DFT results

crystal, space group, functional, bulk modulus B0 [GPa]
Pt5Al, "P-62m, No. 189", PBEsol, 259
SrCaAu2Ga2, "P-3m1, No. 164", HISS, 59
Ta2V2CN, "Pm, No. 6", PET-OMAD-S (machine-learned potential), 237
Nb2NiRh3Al6, "I4mm, No. 107", PET-OMat-S (machine-learned potential), 164